When the (10-10) surface of TaTiB2 (space group R-3m) (5.6 Å film) is calculated with DFT (PBE), the theoretical band gap is 0.0 eV. When tetragonal CoCu2 (space group I4/mmm) is calculated with DFT (PBEsol), the formation energy is 0.1 eV/atom. We ran DFT (PBEsol) on Al_Sc^{×} in tetragonal ScGa2AlN4 (space group P-42m) (relative to the pure elements, supercell of 32 atoms) and found that its formation energy is 0.0 eV. We ran DFT (PBE) on a diamond cubic silicon(111) slab (space group Fd-3m) (slab thickness 9.4 Å, H-passivated) and found that its ionization potential is 4.8 eV. We ran PET-OMat-S (machine-learned potential) on CuAu-ordered Ga2SbAs and found that its elastic Debye temperature is 279.0 K. When an orthorhombic TiVO4(100) slab (space group Cmmm) (9.7 Å slab) is calculated with DFT (PBEsol), the surface energy is 0.7 J/m2. When tetragonal hafnium oxide (HfO2) (space group P42/nmc) (ε_biaxial = +3%, strain plane (001)) is calculated with DFT (PBEsol), the lattice constant a is 3.659 Å and the lattice constant c is 5.091 Å. We ran DFT (PBEsol) on Ti_Mo in hexagonal CrMoN2 (space group P63/mmc) (12.5% Ti doping) and found that its lattice constant a is 2.739 Å, its lattice constant c is 10.81 Å, its mean distance from the doped site to its 6 nearest neighbours is 2.140 Å and its change in volume per atom is -0.421 %. We ran PET-OMAD-S (machine-learned potential) on rhombohedral Bi4SbAs3 (space group R3m) and found that its volume is 29 Å³/atom. We ran r²SCAN+rVV10 on a (110) slab of carobbiite (potassium fluoride) (16.9 Å slab) (remark: doubtful: it includes the strain energy of another functional's geometry) and found that its surface energy is 0.5 J/m2. We ran DFT (PBE) on tetragonal Ti2MnCo (space group P4/mmm) and found that its shear modulus (Hill average) is 78.59 GPa, its Young's modulus (Hill average) is 205.5 GPa, its elastic constant C11 is 328.0 GPa, its elastic constant C12 is 105.8 GPa, its elastic constant C13 is 97.74 GPa and its elastic constant C33 is 339.5 GPa. When B8N4AsP3 (space group R3m) is calculated with SevenNet-0 (machine-learned potential), the shear modulus (Hill average) is 79.79 GPa, the Young's modulus (Hill average) is 216.5 GPa, the elastic constant C11 is 417.6 GPa, the elastic constant C12 is 331.3 GPa, the elastic constant C13 is 87.35 GPa and the elastic constant C33 is 453.3 GPa.